Relaxed structures from a DFT study of interstitial Cl at the 90° Shockley partial in Si (Fd-3m)

They can include metastable forms and reference structures, such as a clean host or a free molecule. Learned potentials proposed many of the starting structures, and made any amorphous part.

The defect in the dipole's cell (ClSi576, net moment 1 μB), relaxed in r2SCAN:
577
Lattice="18.8433 -18.9121 -0.0004 21.0148 18.9121 -0.0003 0 0 15.3992" pbc="T T T"
Si 16.481 -12.987 0.026
Si 23.1 -12.986 0.042
Si 18.69 -12.209 0.028
Si 25.27 -12.144 0.042
Si 11.968 -9.809 0.017
Si 25.242 -9.807 0.001
Si 7.477 -6.666 0.039
Si 9.705 -5.795 0.038
Si 31.817 -2.781 0.015
Si 35.408 2.773 0.048
Si 30.938 3.519 0.02
Si 30.825 5.887 0.016
Si 33.033 6.727 0.024
Si 26.269 9.027 0.003
Si 28.502 9.847 0.021
Si 15.185 12.163 -0.001
Si 21.763 12.202 0.021
Si 17.36 12.996 0.009
Si 23.978 12.986 0.035
Si 17.279 15.348 0.036
Si 21.026 -16.152 0.08
Si 16.596 -15.343 0.053
Si 9.691 -3.378 0.061
Si 5.075 -2.755 0.091
Si 31.816 -0.398 0.071
Si 38.046 -0.388 0.099
Si 35.83 0.427 0.093
Si 8.651 2.9 0.126
Si 4.356 3.571 0.091
Si 23.882 15.348 0.068
Si 19.454 16.157 0.051
Si 4.751 -0.397 0.24
Si 2.499 0.401 0.157
Si 9.087 0.62 0.525
Si 11.35 0.631 1.431
Si 15.713 -0.397 1.706
Si 13.136 -3.476 1.827
Si 15.431 -2.744 1.832
Si 17.965 0.394 1.783
Si 18.276 2.741 1.832
Si 24.995 2.707 1.838
Si 11.776 2.912 1.788
Si 27.359 3.391 1.833
Si 13.989 3.6 1.812
Si 15.309 -9.83 1.922
Si 21.955 -9.845 1.926
Si 28.528 -9.784 1.879
Si 17.535 -9.056 1.918
Si 10.824 -9.028 1.945
Si 24.151 -9.034 1.924
Si 30.74 -6.756 1.88
Si 17.547 -6.697 1.886
Si 24.165 -6.689 1.896
Si 32.928 -5.962 1.909
Si 13.081 -5.857 1.878
Si 19.773 -5.916 1.888
Si 26.373 -5.898 1.881
Si 19.854 -3.559 1.862
Si 26.427 -3.551 1.882
Si 32.878 -3.629 1.92
Si 22.08 -2.766 1.873
Si 28.654 -2.843 1.91
Si 22.231 -0.408 1.869
Si 24.438 0.393 1.894
Si 20.516 3.542 1.852
Si 27.375 5.797 1.879
Si 14.056 5.939 1.85
Si 20.636 5.901 1.878
Si 29.623 6.623 1.929
Si 16.262 6.707 1.871
Si 22.874 6.684 1.89
Si 9.694 6.81 1.868
Si 22.907 9.048 1.916
Si 29.619 9.026 1.944
Si 16.286 9.052 1.9
Si 11.908 9.834 1.874
Si 25.141 9.826 1.927
Si 18.485 9.85 1.909
Si 18.451 12.204 1.936
Si 20.65 12.995 1.95
Si 17.719 -16.145 1.991
Si 19.913 -15.352 1.999
Si 13.139 -12.99 1.958
Si 19.803 -12.996 1.962
Si 15.356 -12.196 1.951
Si 21.999 -12.199 1.963
Si 10.826 -6.625 1.952
Si 6.323 -5.897 1.97
Si 6.25 -3.523 2.005
Si 35.023 -2.764 1.96
Si 8.467 -2.654 2.021
Si 34.814 -0.399 2.028
Si 32.058 2.714 1.982
Si 5.45 2.767 2.026
Si 34.26 3.558 1.984
Si 7.575 3.666 2.038
Si 7.518 5.998 1.972
Si 25.115 12.201 1.955
Si 20.55 15.352 1.981
Si 22.747 16.144 1.999
Si 1.436 -0.405 2.078
Si 32.618 0.395 2.076
Si 39.05 0.407 2.056
Si 29.269 -0.586 2.184
Si 5.814 0.418 2.192
Si 8.09 -0.315 2.383
Si 12.361 -0.305 3.426
Si 14.649 0.407 3.608
Si 12.016 -2.648 3.743
Si 31.254 -0.626 3.687
Si 18.992 -0.407 3.739
Si 14.993 2.75 3.73
Si 10.778 3.765 3.738
Si 18.643 -9.848 3.848
Si 14.171 -9.055 3.842
Si 20.856 -9.057 3.847
Si 27.422 -9.049 3.808
Si 14.188 -6.675 3.809
Si 20.872 -6.701 3.816
Si 27.416 -6.731 3.804
Si 29.637 -6.066 3.817
Si 16.438 -5.911 3.805
Si 23.084 -5.9 3.817
Si 29.644 -3.768 3.808
Si 16.523 -3.548 3.769
Si 23.165 -3.547 3.797
Si 31.781 -2.9 3.839
Si 18.775 -2.762 3.783
Si 25.382 -2.758 3.803
Si 25.612 -0.411 3.751
Si 21.215 0.409 3.786
Si 27.86 0.355 3.757
Si 21.603 2.749 3.773
Si 28.381 2.67 3.834
Si 17.216 3.539 3.759
Si 23.886 3.524 3.773
Si 17.327 5.895 3.79
Si 23.984 5.889 3.808
Si 10.786 6.071 3.78
Si 26.249 6.637 3.809
Si 19.545 6.693 3.805
Si 13.004 6.75 3.778
Si 26.269 9.026 3.842
Si 13.005 9.072 3.797
Si 19.578 9.052 3.831
Si 21.796 9.838 3.843
Si 15.199 9.854 3.822
Si 15.165 12.194 3.848
Si 21.023 -16.159 3.932
Si 16.585 -15.352 3.914
Si 16.476 -12.993 3.882
Si 23.094 -12.997 3.893
Si 18.688 -12.207 3.882
Si 25.263 -12.161 3.892
Si 11.934 -9.857 3.869
Si 25.228 -9.829 3.852
Si 7.479 -6.668 3.889
Si 9.706 -5.795 3.889
Si 9.693 -3.378 3.911
Si 5.076 -2.756 3.941
Si 35.394 2.754 3.918
Si 30.735 3.377 3.865
Si 4.353 3.563 3.941
Si 30.727 5.791 3.863
Si 32.961 6.657 3.874
Si 28.502 9.845 3.87
Si 21.764 12.199 3.87
Si 17.349 13 3.863
Si 23.979 12.984 3.883
Si 23.883 15.345 3.918
Si 17.253 15.351 3.893
Si 19.432 16.154 3.91
Si 37.974 -0.4 3.986
Si 2.5 0.395 4.013
Si 35.719 0.396 4.01
Si 8.654 2.901 3.975
Si 4.753 -0.399 4.091
Si 9.094 0.622 4.372
Si 11.352 0.634 5.278
Si 15.704 -0.397 5.568
Si 11.778 2.915 5.638
Si 28.524 -9.795 5.729
Si 30.738 -6.8 5.736
Si 17.547 -6.704 5.733
Si 24.153 -6.703 5.745
Si 13.078 -5.86 5.729
Si 19.778 -5.912 5.736
Si 26.357 -5.935 5.731
Si 19.871 -3.553 5.708
Si 26.415 -3.6 5.721
Si 13.133 -3.479 5.679
Si 28.635 -2.907 5.721
Si 15.427 -2.745 5.686
Si 22.103 -2.746 5.717
Si 28.797 -0.586 5.654
Si 22.33 -0.393 5.682
Si 17.953 0.396 5.655
Si 24.571 0.409 5.677
Si 18.279 2.742 5.683
Si 24.953 2.746 5.721
Si 20.522 3.545 5.703
Si 27.254 3.498 5.743
Si 13.991 3.604 5.661
Si 14.057 5.943 5.7
Si 20.637 5.903 5.728
Si 16.263 6.71 5.716
Si 22.876 6.682 5.739
Si 9.693 6.802 5.718
Si 16.284 9.055 5.741
Si 11.91 9.802 5.73
Si 17.719 -16.151 5.841
Si 19.912 -15.355 5.849
Si 13.086 -13.044 5.802
Si 19.801 -13 5.811
Si 15.317 -12.229 5.796
Si 21.995 -12.204 5.812
Si 15.291 -9.855 5.77
Si 21.95 -9.852 5.776
Si 17.523 -9.068 5.766
Si 10.817 -9.034 5.795
Si 24.143 -9.045 5.773
Si 10.824 -6.629 5.802
Si 32.902 -5.954 5.774
Si 6.324 -5.898 5.818
Si 32.837 -3.613 5.803
Si 34.979 -2.754 5.81
Si 34.463 -0.431 5.85
Si 31.914 2.631 5.802
Si 34.162 3.487 5.816
Si 27.338 5.867 5.761
Si 7.517 5.992 5.822
Si 29.604 6.615 5.79
Si 22.909 9.046 5.764
Si 29.615 9.021 5.796
Si 25.143 9.824 5.773
Si 18.484 9.85 5.758
Si 18.448 12.204 5.784
Si 25.117 12.197 5.801
Si 20.649 12.99 5.798
Si 20.547 15.346 5.827
Si 22.745 16.137 5.848
Si 6.252 -3.525 5.853
Si 8.468 -2.654 5.87
Si 1.433 -0.413 5.927
Si 32.018 0.24 5.856
Si 39.041 0.401 5.9
Si 5.453 2.763 5.875
Si 7.577 3.662 5.888
Si 5.826 0.416 6.037
Si 8.098 -0.315 6.23
Si 12.349 -0.303 7.276
Si 14.631 0.412 7.457
Si 29.639 -3.772 7.647
Si 16.532 -3.546 7.615
Si 23.176 -3.545 7.642
Si 18.789 -2.757 7.628
Si 25.395 -2.757 7.639
Si 12.012 -2.648 7.592
Si 19.043 -0.405 7.579
Si 25.608 -0.405 7.599
Si 27.849 0.337 7.554
Si 21.294 0.404 7.615
Si 14.993 2.754 7.581
Si 21.598 2.753 7.634
Si 17.218 3.545 7.609
Si 10.777 3.763 7.589
Si 17.327 5.901 7.64
Si 10.785 6.068 7.633
Si 13.004 6.743 7.634
Si 16.56 -15.363 7.747
Si 16.462 -13.002 7.723
Si 23.097 -12.996 7.741
Si 18.677 -12.212 7.726
Si 25.266 -12.16 7.741
Si 11.931 -9.862 7.717
Si 18.639 -9.852 7.695
Si 25.229 -9.829 7.701
Si 14.169 -9.058 7.69
Si 20.852 -9.059 7.694
Si 27.424 -9.054 7.66
Si 7.478 -6.667 7.739
Si 14.191 -6.676 7.656
Si 20.873 -6.701 7.665
Si 27.418 -6.738 7.655
Si 29.638 -6.071 7.652
Si 16.443 -5.91 7.653
Si 23.085 -5.899 7.666
Si 9.704 -5.795 7.738
Si 28.361 2.662 7.663
Si 35.357 2.742 7.74
Si 30.718 3.357 7.727
Si 23.862 3.542 7.653
Si 30.72 5.778 7.723
Si 23.974 5.902 7.672
Si 32.952 6.649 7.724
Si 19.547 6.693 7.656
Si 26.228 6.674 7.689
Si 26.26 9.049 7.707
Si 13.006 9.062 7.656
Si 19.579 9.051 7.68
Si 15.201 9.843 7.668
Si 21.799 9.832 7.695
Si 28.5 9.846 7.722
Si 15.166 12.178 7.688
Si 21.766 12.193 7.718
Si 17.343 13.003 7.706
Si 23.983 12.974 7.734
Si 17.245 15.357 7.731
Si 19.425 16.154 7.746
Si 21.033 -16.159 7.775
Si 9.691 -3.379 7.761
Si 31.759 -2.878 7.759
Si 5.078 -2.759 7.788
Si 37.902 -0.406 7.781
Si 2.522 0.398 7.843
Si 35.599 0.373 7.769
Si 8.653 2.899 7.826
Si 4.36 3.564 7.788
Si 23.887 15.337 7.764
Si 4.766 -0.401 7.933
Si 31.219 -0.607 8.033
Si 9.091 0.621 8.226
Si 11.348 0.634 9.132
Si 29.035 -0.622 9.276
Si 15.702 -0.396 9.402
Si 13.133 -3.478 9.524
Si 15.426 -2.744 9.528
Si 22.363 -0.393 9.545
Si 17.952 0.398 9.475
Si 18.278 2.744 9.535
Si 11.777 2.915 9.49
Si 13.99 3.604 9.514
Si 13.107 -13.021 9.649
Si 15.333 -12.213 9.643
Si 15.3 -9.843 9.617
Si 21.953 -9.848 9.622
Si 28.525 -9.791 9.584
Si 17.53 -9.06 9.614
Si 10.818 -9.033 9.643
Si 24.147 -9.041 9.621
Si 30.738 -6.781 9.587
Si 17.553 -6.697 9.582
Si 24.161 -6.698 9.593
Si 10.824 -6.629 9.65
Si 32.923 -5.984 9.623
Si 13.078 -5.859 9.575
Si 19.784 -5.907 9.585
Si 26.366 -5.929 9.579
Si 26.424 -3.593 9.563
Si 19.879 -3.549 9.555
Si 28.641 -2.91 9.551
Si 22.113 -2.744 9.564
Si 24.621 0.4 9.557
Si 24.967 2.742 9.578
Si 20.521 3.546 9.563
Si 27.269 3.489 9.594
Si 14.056 5.943 9.556
Si 20.636 5.904 9.583
Si 27.343 5.86 9.612
Si 29.606 6.621 9.643
Si 16.262 6.711 9.567
Si 22.876 6.682 9.605
Si 9.694 6.804 9.571
Si 22.908 9.046 9.623
Si 29.615 9.024 9.646
Si 16.284 9.056 9.593
Si 11.908 9.815 9.582
Si 18.485 9.849 9.604
Si 25.143 9.822 9.644
Si 18.449 12.203 9.624
Si 20.65 12.991 9.641
Si 17.722 -16.148 9.667
Si 19.915 -15.353 9.686
Si 19.803 -12.998 9.653
Si 21.997 -12.202 9.657
Si 6.324 -5.898 9.669
Si 32.874 -3.657 9.654
Si 6.251 -3.525 9.703
Si 35.003 -2.765 9.669
Si 8.467 -2.654 9.72
Si 1.437 -0.41 9.734
Si 39.05 0.403 9.677
Si 31.975 2.659 9.666
Si 5.453 2.764 9.725
Si 34.201 3.52 9.661
Si 7.577 3.663 9.739
Si 7.518 5.994 9.673
Si 25.117 12.196 9.662
Si 20.55 15.348 9.664
Si 22.748 16.139 9.686
Si 34.632 -0.416 9.764
Si 32.34 0.307 9.868
Si 5.822 0.417 9.887
Si 8.094 -0.316 10.083
Si 12.356 -0.305 11.126
Si 28.11 0.309 11.332
Si 14.643 0.407 11.305
Si 12.014 -2.648 11.441
Si 19.003 -0.405 11.407
Si 25.769 -0.412 11.434
Si 21.233 0.408 11.423
Si 14.991 2.75 11.43
Si 10.777 3.765 11.441
Si 18.651 -9.84 11.543
Si 25.234 -9.823 11.55
Si 14.176 -9.049 11.538
Si 20.863 -9.049 11.543
Si 27.427 -9.038 11.513
Si 14.191 -6.67 11.504
Si 20.883 -6.693 11.513
Si 27.427 -6.717 11.51
Si 29.645 -6.032 11.505
Si 16.441 -5.907 11.499
Si 23.097 -5.891 11.514
Si 29.657 -3.724 11.5
Si 16.525 -3.546 11.459
Si 23.187 -3.536 11.489
Si 18.779 -2.76 11.468
Si 25.411 -2.746 11.479
Si 21.608 2.749 11.49
Si 28.435 2.655 11.486
Si 17.213 3.541 11.458
Si 23.894 3.519 11.524
Si 17.326 5.898 11.489
Si 23.987 5.885 11.532
Si 10.786 6.071 11.485
Si 19.543 6.695 11.507
Si 13.002 6.754 11.486
Si 13.004 9.077 11.511
Si 19.577 9.053 11.529
Si 15.205 9.843 11.524
Si 21.795 9.84 11.545
Si 21.024 -16.157 11.621
Si 16.604 -15.339 11.589
Si 16.488 -12.982 11.568
Si 23.096 -12.994 11.589
Si 18.697 -12.198 11.573
Si 25.266 -12.156 11.591
Si 11.94 -9.849 11.565
Si 7.477 -6.666 11.59
Si 9.705 -5.795 11.587
Si 9.691 -3.378 11.61
Si 31.821 -2.916 11.597
Si 5.076 -2.756 11.637
Si 38.048 -0.394 11.615
Si 35.834 0.422 11.589
Si 35.419 2.769 11.577
Si 30.77 3.395 11.571
Si 4.354 3.565 11.636
Si 30.743 5.802 11.571
Si 26.253 6.629 11.564
Si 32.974 6.669 11.572
Si 26.271 9.021 11.571
Si 28.502 9.846 11.574
Si 15.178 12.177 11.55
Si 21.763 12.2 11.567
Si 17.359 12.992 11.555
Si 23.978 12.986 11.584
Si 17.274 15.341 11.579
Si 23.883 15.347 11.612
Si 19.45 16.152 11.593
Si 2.498 0.396 11.682
Si 8.653 2.901 11.677
Si 4.75 -0.398 11.777
Si 31.441 -0.629 11.889
Si 9.089 0.621 12.077
Si 11.35 0.631 12.981
Si 29.344 -0.575 13.11
Si 15.709 -0.397 13.257
Si 22.283 -0.406 13.329
Si 17.96 0.396 13.332
Si 24.518 0.377 13.29
Si 11.776 2.912 13.339
Si 28.528 -9.781 13.434
Si 17.551 -6.693 13.428
Si 24.174 -6.682 13.444
Si 30.741 -6.746 13.445
Si 13.081 -5.856 13.425
Si 19.778 -5.912 13.43
Si 26.383 -5.886 13.433
Si 19.861 -3.555 13.397
Si 13.135 -3.476 13.375
Si 26.447 -3.537 13.412
Si 22.089 -2.762 13.4
Si 28.676 -2.819 13.408
Si 15.431 -2.744 13.38
Si 18.274 2.743 13.382
Si 20.514 3.544 13.406
Si 13.989 3.601 13.362
Si 14.056 5.941 13.403
Si 20.634 5.903 13.431
Si 16.263 6.705 13.417
Si 22.872 6.686 13.448
Si 9.694 6.812 13.421
Si 16.288 9.048 13.444
Si 11.907 9.842 13.437
Si 17.727 -16.14 13.528
Si 19.92 -15.347 13.541
Si 13.146 -12.983 13.494
Si 19.808 -12.991 13.506
Si 15.363 -12.191 13.49
Si 22.003 -12.195 13.508
Si 15.313 -9.826 13.465
Si 21.96 -9.841 13.473
Si 17.539 -9.053 13.462
Si 10.825 -9.027 13.494
Si 24.157 -9.028 13.47
Si 10.826 -6.624 13.499
Si 32.936 -5.972 13.485
Si 6.322 -5.895 13.519
Si 32.894 -3.642 13.523
Si 35.038 -2.768 13.506
Si 34.881 -0.398 13.53
Si 32.709 0.408 13.524
Si 25.014 2.696 13.451
Si 32.076 2.715 13.478
Si 27.382 3.36 13.489
Si 34.274 3.566 13.497
Si 27.385 5.778 13.486
Si 7.517 5.999 13.523
Si 29.628 6.623 13.496
Si 22.906 9.05 13.469
Si 29.62 9.027 13.495
Si 18.487 9.848 13.457
Si 25.14 9.829 13.485
Si 18.455 12.202 13.481
Si 25.114 12.203 13.507
Si 20.654 12.994 13.495
Si 20.558 15.35 13.521
Si 22.752 16.144 13.542
Si 6.248 -3.522 13.553
Si 8.465 -2.653 13.57
Si 1.455 -0.403 13.607
Si 39.081 0.414 13.562
Si 5.448 2.767 13.574
Si 7.574 3.666 13.588
Si 5.808 0.418 13.736
Si 8.086 -0.315 13.931
Si 12.356 -0.306 14.976
Si 14.643 0.407 15.156
Si 23.08 -3.634 15.341
Si 16.534 -3.538 15.312
Si 25.28 -2.907 15.342
Si 18.789 -2.756 15.322
Si 12.015 -2.649 15.292
Si 25.08 -0.606 15.31
Si 19.03 -0.404 15.263
Cl 27.074 0.008 15.315
Si 21.273 0.402 15.289
Si 14.991 2.75 15.279
Si 21.602 2.748 15.327
Si 17.213 3.541 15.309
Si 23.874 3.524 15.34
Si 10.776 3.763 15.289
Si 17.325 5.898 15.341
Si 10.785 6.069 15.332
Si 13.002 6.75 15.331
Si 18.636 -9.856 15.395
Si 20.844 -9.077 15.394
Si 14.199 -9.024 15.389
Si 27.437 -9.015 15.361
Si 14.204 -6.653 15.355
Si 20.841 -6.733 15.363
Si 27.447 -6.686 15.358
Si 23.045 -5.961 15.365
Si 29.659 -5.96 15.363
Si 16.453 -5.897 15.351
Si 29.665 -3.631 15.363
Si 29.649 0.39 15.361
Si 28.745 2.653 15.378
Si 23.985 5.888 15.365
Si 26.248 6.638 15.379
Si 19.543 6.695 15.356
Si 13.006 9.073 15.353
Si 19.577 9.053 15.382
Si 15.208 9.833 15.373
Si 21.794 9.841 15.395
